Boltzmann equation in r²SCAN, with Si's mass set to 12 gives SiC7 (space group P-43m) (temperature: 300, grain: 20, mass of: Si, mass: 12.0) a mean lattice thermal conductivity in grains of 20 nm at 300 K by the Boltzmann equation in r2SCAN, with one element's mass changed of 40.18 W/(m K).